{"formula": "Ni2Cu7", "sg": "Immm", "xc": "PBEsol", "elastic Debye temperature [K]": 400.3}